{"compound": "indium gallium oxide (amorphous, 1 In per 2 Ga)", "system": "O atom (neighbours Ga at 1.89 Å (which has 4 O), Ga at 2.01 Å (5 O), In at 2.16 Å (5 O), In at 2.37 Å (3 O); 4.93 Å from the defect) at an O vacancy holding one H (charge 0; as H on metal; the missing O was bonded to 2 In and 1 Ga; nearest metals Ga at 1.6 Å, In at 2.2 Å, In at 2.7 Å, Ga at 3.1 Å and Ga at 3.4 Å)", "method": "r2SCAN meta-GGA", "remark": "not checked against measurements; a learned potential made the glass; this form is never the stable one in HSE06", "¹⁷O Fermi contact term [MHz]": -79.0, "principal value of A(¹⁷O) with the smallest magnitude [MHz]": -68.0, "¹⁷O hyperfine principal value (intermediate in magnitude) [MHz]": -69.0, "principal ¹⁷O hyperfine coupling constant of largest magnitude [MHz]": -100}
{"compound": "the gas-phase protolysis GaF3 + HCOOH → Ga(HCOO)F2 + HF", "method": "ωB97X-D3(BJ)", "new Ga–O bond length in the first product [Å]": 1.98, "MBO of the newly formed Ga–O bond in product 1": 1.19, "q_Ga (Hirshfeld, product 1) [e]": 0.72, "new H–F bond length in the second product [Å]": 0.93, "Mayer's bond order for the new hydrogen-fluorine bond in the second-listed product": 0.97}
{"compound": "Pd5AgP", "space_group": "P4/mmm", "method": "r2SCAN + Boltzmann transport with electron-phonon scattering", "remark": "this method missed its lab check on Hall coefficients for a constant mean free path", "weak-field ordinary Hall coefficient at 295 K with the magnetic field along the a axis [×10⁻¹⁰ m³/C]": -1.63, "295 K low-field ordinary Hall coefficient (B along c, electrons negative, holes positive) [×10⁻¹⁰ m³/C]": -0.741, "ordinary ⟨RH⟩ (295 K, B → 0, orientation average) [×10⁻¹⁰ m³/C]": -1.33, "phonon-limited Hall mobility at 295 K from direction-averaged transport coefficients [cm² V⁻¹ s⁻¹]": 14}
{"compound": "CHC adlayer/TiSi(210) (Si-terminated, b < c < a)", "system": "0.97 nm² surface supercell", "method": "rev-vdW-DF2", "remark": "the surface itself rearranges; at best metastable in rev-vdW-DF2; lies above a mixture of thinner and denser layers in rev-vdW-DF2", "eΦ at an adsorbate coverage of 8.2 per nm² [eV]": 3.98, "layer-averaged Bader charge of the adsorbates at a surface density of 8.2 nm⁻² [e]": -1.85}
{"compound": "am-Ga2O3", "system": "Ga atom (bonded to 4 O; 3.80 Å from the defect) at an O vacancy holding one H (charge -1; as H on metal; the missing O was bonded to 4 Ga; nearest metals Ga at 1.9 Å, Ga at 2.1 Å, Ga at 2.2 Å, Ga at 2.3 Å and Ga at 3.2 Å)", "method": "LAK on r2SCAN geometries", "remark": "such values missed their lab check; a learned potential made the glass; metals trap two of the electrons, and in HSE06 such forms are almost never as stable as charge +1", "NQCC C_Q for Ga-71 [MHz]": -18.2}
{"compound": "non-crystalline HfO2 with 6.7 surface OH groups per square nanometer", "system": "reaction [CHO2]* + HfCl4 → Cl* + [CHO2]HfCl3* at a full inhibitor layer of HCOOH (bound by HCOOH + OH* → CHO2* + H2O; 6.7 per nm²), less one molecule per cell,, 1.19 nm² surface unit cell", "method": "ωB97M-V//r2SCAN+rVV10", "remark": "not checked against measurements; from a constrained structure, not a true saddle; one patch of a glass that a learned potential made", "ΔE‡ relative to the separated reactants [eV]": -1.13, "Ea from the adsorbed state [eV]": 0.25}
{"compound": "SiO2 on Si(001)", "system": "Si dangling bond (backed by three O) with added F (charge 0; 2.9 Å into the amorphous SiO2 from the interface; nearest its centre are F at 0.8 Å, Si at 0.8 Å and O at 2.0 Å) in a stack", "method": "PBEsol on HSE06 geometries", "remark": "atoms' shifts narrowly missed their lab check; one small model of the interface", "defect-induced O 1s core-level binding-energy shift without final-state effects, for an individual atom 4.2 Å from the defect centre [eV]": 0.07, "defect-induced O 1s core-level binding-energy shift without final-state effects, for an individual atom 4.4 Å from the defect centre [eV]": 0.02}
{"compound": "porous organosilicate glass (SiCOH) with a CH3:Si ratio of 2:3 (Si27C18O45H54 model)", "system": "one NH3 molecule, at the migration bottleneck of one glass model, centred 2.45 Å from the nearest atom before gas insertion, tightest contact 2.29 Å from guest H to host H", "method": "transition-state theory on r2SCAN+rVV10", "remark": "not checked against measurements; the glass is a bond-switching model; the top is approximate, as no saddle converged; uncertain by an order of magnitude or more; a real film may be far more permeable", "log10(P in mol/m/s/Pa) for the given cell, dilute-gas regime, 25 °C": -11.0, "log10(P in mol/m/s/Pa) for the given cell, dilute-gas regime, 200 °C": -12.1, "log10(P in mol/m/s/Pa) for the given cell, dilute-gas regime, 400 °C": -12.5}
{"compound": "O(2×2)/Ru(0001) surface with hcp-site O at 1/4 ML coverage", "system": "surface Ru atom (bonded to H and 9 Ru, and to As of the adsorbate; 1.1 Å below the adsorbate-free surface's top heavy atom) beside reacted AsH3 (split into As (on Ru) and 3 × H (on Ru)), 0.99 nm⁻² coverage", "method": "r2SCAN on r2SCAN+rVV10 geometries", "remark": "other products may be lower", "Bader charge on Ru in the ground state [e]": -0.01, "final-state Bader charge of Ru, including the core-hole charge [e]": -0.32}
{"compound": "Al3V", "space_group": "I4/mmm", "system": "interstitial V, D022 structure", "method": "PBEsol + transition-state theory with r2SCAN vibrations", "remark": "the same calculation in r2SCAN missed its lab check on diffusion in compounds; a lower path may exist", "lg D of the defect itself, ⊥ c, 300 °C, D in cm² s⁻¹": -10.4}
{"compound": "gallium zinc oxide (amorphous, 1 Ga per 5 Zn)", "system": "Zn atom (neighbours O at 1.85, 1.93 and 1.96 Å; nearest metal Ga at 2.73 Å; 2.16 Å from the defect) at an O vacancy (charge +1; the missing O was bonded to 4 Zn; nearest metals Zn at 1.8 Å, Zn at 2.0 Å, Zn at 2.2 Å, Zn at 2.7 Å and Zn at 3.6 Å)", "method": "r2SCAN meta-GGA", "remark": "a learned potential made the glass; this form is never the stable one in HSE06", "site-projected s spin magnetisation (PAW sphere) [electrons]": 0.004, "p-orbital spin population in the atom's PAW sphere [electrons]": 0.009, "local d spin magnetization in the PAW sphere [electrons]": 0.007}
{"compound": "a-InGaZnO4 at a low density of 5.53 g/cm³", "system": "Ga atom (bonded to 4 O at 1.83 to 1.93 Å), quenched sample no. 5, free of defects", "method": "HSE06 on r2SCAN geometries", "remark": "such values missed their lab check; a learned potential made the glass", "NQCC C_Q for Ga-71 [MHz]": 15.5}